Simulation summary

| Formula | Symmetry | System | Functional | Remark | Result |
|---|---|---|---|---|---|
| NiSi(010) surface step CH$_{2}$C(CH$_{2}$)NH(ad) → CH$_{2}$C(CH$_{2}$)N(ad) + H(ad) (Ni/Si-terminated, cell edges b < a < c) | - | - | RPBE//rev-vdW-DF2 | not checked against measurements | reaction energy (each species adsorbed separately) 0.12 eV |
| Sc-doped, O-deficient tetragonal ZrO$_{2}$ (P42/nmc) with Sc on 12.5% of cation sites and compensating vacancies on 3.12% of O sites | - | coherent with the (111) plane of the polar phase at -2% biaxial strain, in its own most stable orientation, one SQS supercell (Zr$_{28}$Sc$_{4}$O$_{62}$) | r2SCAN+rVV10 | - | effective coordination number of Sc 6.0; mean bond length of Sc 2.128 Å; effective coordination number of Zr 6.8; mean bond length of Zr 2.152 Å; effective coordination number of O 3.5; mean bond length of O 2.150 Å |
| Si(111) surface with all other sites capped by H | - | band of the bend of SiH bonded to three Si (2 modes per cell) at the reacting site after the step SiH4(g) → SiH3* + H* (at two neighbouring top atoms (bare Si and bare Si)), slab model with a cell area of 1.2 nm² | PBEsol | not checked against measurements; the product may have lower forms | infrared intensity (per cell, field normal to the surface) 0.0 km/mol |
| SiC | #216 | interstitial He at the C core of the 90° Shockley partial, Burgers vector 1/6⟨112⟩, line along ⟨110⟩, glide plane (111), core structure: glide set, with the double-period reconstruction, one defect per 12.3 Å of line | HSE06 on r2SCAN geometries | the same calculation in r2SCAN missed its lab check in Si | binding energy to the dislocation (positive if they attract, Fermi level 0.55 eV above the valence band) 1.15 eV; binding energy to the dislocation (positive if they attract, Fermi level 2.23 eV above the valence band) 1.15 eV |
| amorphous In-Ga-O with In:Ga = 1:5 | - | O atom (bonded to 3 Ga; 3.23 Å from the defect) at an O vacancy holding one H (charge +1; as H on metal; the missing O was bonded to 1 In and 2 Ga; nearest metals Ga at 1.9 Å, Ga at 2.1 Å, In at 2.2 Å, Ga at 3.6 Å and Ga at 3.6 Å) | LAK on r2SCAN geometries | such values missed their lab check; a learned potential made the glass | quadrupole coupling C_Q of ¹⁷O 4.97 MHz |
| amorphous Ga-Zn-O with Ga:Zn = 1:5 | - | Ga atom (bonded to 4 O; 3.62 Å from the defect) at an O vacancy holding one H (charge +1; as H on metal; the missing O was bonded to 2 Ga and 1 Zn; nearest metals Ga at 1.9 Å, Ga at 2.0 Å, Zn at 2.6 Å, Zn at 3.0 Å and Zn at 3.4 Å) | LAK on r2SCAN geometries | such values missed their lab check; a learned potential made the glass | quadrupole coupling C_Q of ⁷¹Ga -15.6 MHz |
| Ru$_{2}$Al$_{3}$ | #139 | S at an interstitial site, ground-state configuration, S adjacent to 2 Al and 4 Ru, S$_{2}$ gas as the S reservoir | r2SCAN+rVV10 on rescaled r2SCAN geometries | not checked against measurements | solution energy (without zero-point energy) 1.51 eV; solution energy (with zero-point energy from r2SCAN) 1.56 eV |
| monoclinic ZrO$_{2}$ | #14 | W dopant on a Zr site, charge -1, spin 3/2, about C1 symmetry, nucleus: O with 2 Zr at 2.00 to 2.15 Å and 1 W at 2.03 Å, 2.03 Å from the atom with the most spin | r2SCAN on HSE06 geometries | in a test radical the isotropic part was over 25% off the all-electron value | isotropic ¹⁷O hyperfine coupling a -2.38 MHz; axial ¹⁷O hyperfine coupling b (A∥ = a + 2b) 1.38 MHz |
| 3-atom manganese nucleus on the clean InP(110) surface | - | most stable flat-lying geometry | r2SCAN+rVV10 | an atom lies within the surface; the flat form isn't level | shortest Mn-Mn distance within the cluster 2.89 Å; shortest distance to a surface P atom 2.40 Å; net Bader charge on the cluster 2.53 e; net Hirshfeld spin moment on the cluster 4.7 μB; adhesion energy against the free cluster frozen in this shape (positive if bound) 7.00 eV |
| β-Si3N4(0001) with 6.0 NH2 and 6.0 NH per nm² | - | reaction N-H* + N-AlMe(OiPr)* → (N)2Al(OiPr)* + CH4 (later ligand exchange; following N-H* + AlMe2(OiPr) → N-AlMe(OiPr)* + CH4; the grafted Al is bonded to one N and two NH2 of the surface), 1.50 nm² cell | HSE06-D3(BJ)//r2SCAN+rVV10 | - | theoretical gap of the thin slab with its surface states (before the step) 4.31 eV; highest occupied level of the slab (before the step, relative to vacuum) -5.18 eV; lowest unoccupied level of the slab (before the step, relative to vacuum) -0.87 eV |
| the reaction CO2* → CO* + O* on Rh(211) precovered with 9.4 CO per nm² | - | 1.07 nm² cell | RPBE//rev-vdW-DF2 | the reactant is unbound in this method, so this means little | activation barrier from the adsorbed reactant 2.31 eV |
| amorphous In$_{2}$O$_{3}$ | - | O atom (bonded to 3 In; 2.86 Å from the defect) at interstitial H (charge -1; as H on metal; nearest metals In at 1.8 Å, In at 2.0 Å, In at 3.1 Å, In at 3.2 Å and In at 3.2 Å) | r²SCAN | such values missed their lab check; a learned potential made the glass; usually not the lowest form at this charge | quadrupole coupling C_Q of ¹⁷O 5.55 MHz; field-gradient asymmetry η 0.22 |